First-principles data

4H-silicon carbide (P63mc), Cd substitutional on Si (Cd_Si), 4H polytype, charge -2, on the Si site with 4 C at 1.88 to 1.89 Å by r2SCAN meta-GGA (remark: such values missed their lab check; the frozen core may make Si's shifts 10 to 20% too large) => initial-state Si 2p core-level binding energy shift relative to the pristine crystal, averaged over 9 atoms at 3.1 Å from the defect center (lower value of 2 inequivalent site types at that distance) -0.97 eV, Si 2p BE(defective) − BE(pristine), initial state only, 3-atom mean for the higher-valued of 2 kinds of site at 3.1 Å from the defect centre -0.91 eV